Computed values

At the r2SCAN level, HfCo3Al2 (P-3m1) shows an electronic DOS in a window of about ±0.4 eV centered on the Fermi energy of 0.374 states/eV per atom, a near-EF spin polarization of 51.84 % and a maximum spin magnetic moment on a single atom of 0.968 μ_B. According to SOGGA, Sr3Cr2O8 (C2) has an electronic DOS in a window of about ±0.4 eV centered on the Fermi energy of 0.381 states/eV per atom, a near-EF spin polarization of 97.77 % and a maximum spin magnetic moment on a single atom of 0.884 μ_B. At the vdW-DF3-opt1 level, copper at the titanium position (Cu_Ti) in NiAs-type TiSe (1 out of 18) shows an electronic DOS in a window of about ±0.4 eV centered on the Fermi energy of 0.726 states/eV per atom. According to r2SCAN, carbon at the nickel position (C_Ni) in NiAl2O4 (I41/amd) (1 out of 4) (remark: doubtful: the cells may be in different spin or electronic states, so their differences needn't come from the stated change) has an electronic DOS in a window of about ±0.4 eV centered on the Fermi energy of 0.108 states/eV per atom.